At the r2SCAN with semicore states level, an O atom (bonded to 3 In at 2.04 to 2.12 Å) (the higher in coupling of 2 such) in amorphous ternary oxide containing indium and zinc in a mole ratio of 2 to 1 (undefected host, quenched structure no. 3) (remark: such values missed their lab check; a learned potential made the glass) shows a ¹⁷O quadrupolar coupling constant C_Q of 3.98 MHz. At the r2SCAN ΔSCF on r2SCAN+rVV10 geometries level, an F atom (in F5Mo; bonded to Mo, and to Zn of the surface; F-Mo 1.98 Å, F-surface Zn 2.13 Å) of reacted MoF6 (split into F5MoO (with O from the slab, on Zn) and F (on Zn)) on fluorinated wurtzite ZnO(10-10), with 11.9 F per nm² (coverage 0.75 per nm²) (remark: its lab check passed, but had no case like this; the surface is metastable, as it has a lower form; other products may be lower) shows a F 1s core ionization energy (relative to the vacuum level of the surface with no adsorbate, calibrated using one experimental peak) of 691.94 eV.